Computed values

formula; space group; system; method; remark; CBM depth below vacuum [eV]
Ag3Zn2F8; C2/m; (110) surface, 11.1 Å film; HSE06 hybrid DFT; -; 7.96
triclinic BaSr₂CrF₈; P-1; (110) slab, d_slab = 7.1 Å; DFT (PBEsol); -; 2.44
monoclinic silver metaborate; C2/c; (001) slab, d_slab = 3.8 Å; r2SCAN meta-GGA; -; 3.38
TlFeSe2; C2/m; (100) surface, 10.3 Å film; HISS; "not the ground state; doubtful"; 3.83
monoclinic Zr₂NiS₄; Cm; (010) slab, d_slab = 7.3 Å; DFT-LDA; -; 4.22
Mo3S5Te; -; sheet; r2SCAN meta-GGA; doubtful; 3.87
trigonal CsHgInCl₆; P312; (11-20) slab, d_slab = 6.8 Å; HISS; -; 3.54
NdTeCl; P4/nmm; (001) surface, 8.0 Å film; HSE06 hybrid DFT; -; 4.62